First-principles data

fluorinated m-ZrO2(-111) with 18.0 F/nm², reaction Zr(DME)* + 4 F* → Zr vacancy + ZrF4(DME)(g) (DME = 1,2-dimethoxyethane) at a top Zr atom (originally bonded to 6 F; already out on the surface, 6.4 Å from its lattice site), after surface restructuring, in a cell of 1.33 nm² by rev-vdW-DF2//r2SCAN+rVV10 (remark: not checked against measurements; includes a rearrangement of the surface; the surface has many rebuilt forms, and lower ones may exist; the surface is metastable, as it has a lower form) => etch product desorption energy 2.77 eV